[DFT (r2SCAN)] SnGaNi₆ [P4/mmm]: elastic stiffness C11 = 274 GPa, elastic stiffness C12 = 150 GPa, elastic stiffness C13 = 156 GPa, elastic stiffness C33 = 261 GPa, elastic stiffness C44 = 118 GPa, elastic stiffness C66 = 118 GPa
[DFT (r2SCAN)] Re₂Yb [P6₃/mmc]: elastic stiffness C11 = 311 GPa, elastic stiffness C12 = 166 GPa, elastic stiffness C13 = 153 GPa, elastic stiffness C33 = 311 GPa, elastic stiffness C44 = 45.9 GPa
[DFT (r2SCAN)] InAuBa₂O₄ [P4/mmm]: elastic stiffness C11 = 166 GPa, elastic stiffness C12 = 56.3 GPa, elastic stiffness C13 = 51.8 GPa, elastic stiffness C33 = 200 GPa, elastic stiffness C44 = 3.3 GPa, elastic stiffness C66 = 48.4 GPa
[DFT (r2SCAN)] CuGaCl4 [P-42c]: elastic stiffness C11 = 19.4 GPa, elastic stiffness C12 = 6.7 GPa, elastic stiffness C13 = 14.6 GPa, elastic stiffness C33 = 29.2 GPa, elastic stiffness C44 = 12.4 GPa, elastic stiffness C66 = 6.0 GPa
[r2SCAN+rVV10] C₁₂H₁₂N₆O₄ [P1̄]: elastic stiffness C44 = 7.3 GPa, elastic stiffness C55 = 11.4 GPa, elastic stiffness C66 = 7.9 GPa, elastic stiffness C14 = -0.6 GPa, elastic stiffness C15 = 4.8 GPa, elastic stiffness C16 = -1.2 GPa
[DFT (r2SCAN)] InLaBaO₄ [Pca2₁]: elastic stiffness C11 = 163 GPa, elastic stiffness C12 = 82.6 GPa, elastic stiffness C13 = 101 GPa, elastic stiffness C22 = 155 GPa, elastic stiffness C23 = 75.3 GPa, elastic stiffness C33 = 159 GPa
[r2SCAN+rVV10] C₂₄H₂₆Co [P1̄]: elastic stiffness C44 = 4.4 GPa, elastic stiffness C55 = 4.4 GPa, elastic stiffness C66 = 7.3 GPa, elastic stiffness C14 = 0.0 GPa, elastic stiffness C15 = -0.9 GPa, elastic stiffness C16 = 3.6 GPa
[DFT (r2SCAN)] Ga₃Rh₂Sc₂ [C2/m]: elastic stiffness C11 = 162 GPa, elastic stiffness C12 = 102 GPa, elastic stiffness C13 = 84.5 GPa, elastic stiffness C22 = 218 GPa, elastic stiffness C23 = 112 GPa, elastic stiffness C33 = 173 GPa
[r2SCAN+U] CoGeB₂O₆ [R3̄]: elastic stiffness C11 = 421 GPa, elastic stiffness C12 = 141 GPa, elastic stiffness C13 = 94.9 GPa, elastic stiffness C33 = 241 GPa, elastic stiffness C44 = 69.1 GPa, elastic stiffness C14 = 18.1 GPa
[r2SCAN+rVV10] C₁₀H₂₀MgO₁₂ [P1̄]: elastic stiffness C44 = 16.6 GPa, elastic stiffness C55 = 28.6 GPa, elastic stiffness C66 = 20.9 GPa, elastic stiffness C14 = -6.7 GPa, elastic stiffness C15 = 15.9 GPa, elastic stiffness C16 = -15.0 GPa
[DFT (r2SCAN)] Zr₂BiBa₃O₉ [P3̄m1]: elastic stiffness C11 = 253 GPa, elastic stiffness C12 = 86.4 GPa, elastic stiffness C13 = 96.0 GPa, elastic stiffness C33 = 242 GPa, elastic stiffness C44 = 93.0 GPa, elastic stiffness C14 = -14.4 GPa
[DFT (r2SCAN)] PtRhSr₄ [C2/c]: elastic stiffness C46 = 2.9 GPa
[DFT (r2SCAN)] Au₈PtPd₂ [C2/m]: elastic stiffness C44 = 45.5 GPa, elastic stiffness C55 = 23.9 GPa, elastic stiffness C66 = 45.2 GPa, elastic stiffness C15 = -10.9 GPa, elastic stiffness C25 = 0.8 GPa, elastic stiffness C35 = 10.6 GPa
[DFT (r2SCAN)] Ni₂Dy₅Sb [I4/mcm]: elastic stiffness C11 = 96.3 GPa, elastic stiffness C12 = 58.4 GPa, elastic stiffness C13 = 57.1 GPa, elastic stiffness C33 = 82.9 GPa, elastic stiffness C44 = 36.4 GPa, elastic stiffness C66 = 23.7 GPa
[DFT (r2SCAN)] Mn₁₂Sm₂P₇ [P6̄]: elastic stiffness C11 = 189 GPa, elastic stiffness C12 = 35.8 GPa, elastic stiffness C13 = 45.9 GPa, elastic stiffness C33 = 166 GPa, elastic stiffness C44 = 80.8 GPa
[DFT (r2SCAN)] NiCoBaGe₂ [I4̄m2]: elastic stiffness C11 = 137 GPa, elastic stiffness C12 = 8.5 GPa, elastic stiffness C13 = 46.2 GPa, elastic stiffness C33 = 70.0 GPa, elastic stiffness C44 = 40.5 GPa, elastic stiffness C66 = 24.7 GPa
[r2SCAN+U] SrCo₃C₄O₁₂ [R3]: elastic stiffness C15 = 0.4 GPa
[DFT (r2SCAN)] Mg₇Sc [I4/mmm]: elastic stiffness C11 = 48.3 GPa, elastic stiffness C12 = 44.5 GPa, elastic stiffness C13 = 35.6 GPa, elastic stiffness C33 = 53.2 GPa, elastic stiffness C44 = 43.9 GPa, elastic stiffness C66 = 41.2 GPa
[DFT (r2SCAN)] ordered CaPtIn₁.₅Ga₀.₅ [Cm]: elastic stiffness C44 = 61.1 GPa, elastic stiffness C55 = 34.8 GPa, elastic stiffness C66 = 30.0 GPa, elastic stiffness C15 = -3.7 GPa, elastic stiffness C25 = 1.6 GPa, elastic stiffness C35 = -3.7 GPa
[DFT (r2SCAN)] Zn₂PtMn [Pmmn]: elastic stiffness C44 = 68.2 GPa, elastic stiffness C55 = 33.6 GPa, elastic stiffness C66 = 57.1 GPa
[DFT (r2SCAN)] Sc₆C₂NS₃ [C2/m]: elastic stiffness C44 = 106 GPa, elastic stiffness C55 = 106 GPa, elastic stiffness C66 = 99.2 GPa, elastic stiffness C15 = -9.6 GPa, elastic stiffness C25 = 9.6 GPa, elastic stiffness C35 = 0.1 GPa
[r2SCAN+rVV10] Ga2TeS4 [I4/m]: elastic stiffness C16 = -2.5 GPa
[DFT (r2SCAN)] Mg₆Se₅S [C2/m]: elastic stiffness C44 = 46.6 GPa, elastic stiffness C55 = 46.7 GPa, elastic stiffness C66 = 48.2 GPa, elastic stiffness C15 = 2.4 GPa, elastic stiffness C25 = -2.6 GPa, elastic stiffness C35 = 0.0 GPa
[r2SCAN+U] VP₄O₁₂ [P2₁]: elastic stiffness C46 = -4.4 GPa
[r2SCAN+rVV10] AlCu₂GeTe₄ [I4̄2m]: elastic stiffness C11 = 71.1 GPa, elastic stiffness C12 = 44.3 GPa, elastic stiffness C13 = 45.1 GPa, elastic stiffness C33 = 68.7 GPa, elastic stiffness C44 = 21.9 GPa, elastic stiffness C66 = 12.3 GPa
[DFT (r2SCAN)] MnTaB [P6̄2m]: elastic stiffness C11 = 575 GPa, elastic stiffness C12 = 166 GPa, elastic stiffness C13 = 178 GPa, elastic stiffness C33 = 555 GPa, elastic stiffness C44 = 241 GPa
[r2SCAN+rVV10] Tl₃I₂Br [Immm]: elastic stiffness C44 = 1.4 GPa, elastic stiffness C55 = 22.6 GPa, elastic stiffness C66 = 2.1 GPa
[DFT (r2SCAN)] Mo₄W₂NbTa₂ [C2/m]: elastic stiffness C11 = 400 GPa, elastic stiffness C12 = 156 GPa, elastic stiffness C13 = 210 GPa, elastic stiffness C22 = 456 GPa, elastic stiffness C23 = 159 GPa, elastic stiffness C33 = 404 GPa
[DFT (r2SCAN)] Ga₂Y₃ [I4/mcm]: elastic stiffness C11 = 125 GPa, elastic stiffness C12 = 27.3 GPa, elastic stiffness C13 = 34.0 GPa, elastic stiffness C33 = 139 GPa, elastic stiffness C44 = 41.4 GPa, elastic stiffness C66 = 38.0 GPa
[DFT (r2SCAN)] ZrCrAgS₄ [Imma]: elastic stiffness C11 = 114 GPa, elastic stiffness C12 = 51.7 GPa, elastic stiffness C13 = 63.4 GPa, elastic stiffness C22 = 143 GPa, elastic stiffness C23 = 67.8 GPa, elastic stiffness C33 = 96.3 GPa
[DFT (r2SCAN)] CuCoY₃ [C2/m]: elastic stiffness C44 = 24.3 GPa, elastic stiffness C55 = 23.0 GPa, elastic stiffness C66 = 7.1 GPa, elastic stiffness C15 = -10.4 GPa, elastic stiffness C25 = -11.1 GPa, elastic stiffness C35 = 5.0 GPa
[DFT (r2SCAN)] CuSiAsS [R3m]: elastic stiffness C11 = 154 GPa, elastic stiffness C12 = 57.9 GPa, elastic stiffness C13 = 41.4 GPa, elastic stiffness C33 = 170 GPa, elastic stiffness C44 = 39.1 GPa, elastic stiffness C14 = -12.3 GPa